{"formula": "monoclinic ZrO2", "sg": "P21/c", "case": "Ga on Zr's site next to Si on Zr's site, charge -1", "xc": "r²SCAN", "remark": "such values missed their lab check", "defect-induced change in the 1s binding energy of one oxygen atom 6.0 Å from the center of the defect (initial-state model, relative to the perfect crystal) [eV]": -0.37}
{"formula": "baddeleyite-type HfO2", "case": "indium-magnesium pair (In_Hf–Mg_Hf), charge -1", "xc": "r²SCAN", "remark": "such values missed their lab check", "initial-state ΔE_B(O 1s) w.r.t. perfect crystal (one atom at r = 3.0 Å from defect center, higher-valued of 2 site types at this r) [eV]": 2.18, "O 1s E_B(defective) − E_B(pristine), initial state only, single atom, 3rd highest value of 3 kinds of site at 3.1 Å from the defect centre [eV]": -0.62, "O 1s BE shift vs. defect-free bulk in the initial-state approximation (single atom 3.1 Å from the defect centre, 2nd highest in value of 3 environments at this distance) [eV]": -0.46, "initial-state O 1s BE shift vs. pristine bulk (one atom at 3.1 Å from the defect center, highest-valued of 3 distinct environments there) [eV]": 0.02, "defect-induced change in the 1s binding energy of one oxygen atom 3.8 Å from the center of the defect (initial-state model, relative to the perfect crystal) [eV]": -0.20, "defect-induced change in the 1s binding energy of one oxygen atom 3.9 Å from the center of the defect (initial-state model, relative to the perfect crystal) [eV]": -0.45}